First-principles data

a free-standing (001) film of 2 cation layers cut from polar orthorhombic (Pca21) ZrO2, polar axis c, with 2 H2O taken up on each face per 27 Å² cell, faces named by its polarization as cut
functional: r2SCAN+rVV10
remark: not checked against measurements; the film left that phase as it relaxed, and what it became depends on the search
half the slab's total excess 2D stress along the 5.06 Å lattice vector (tensile positive): -1.46 N/m
excess in-plane normal force per unit width per face perpendicular to the 5.06 Å cell edge (positive in tension): -1.70 N/m
per-face excess shear stress magnitude along the 5.06 Å cell vector: 0.01 N/m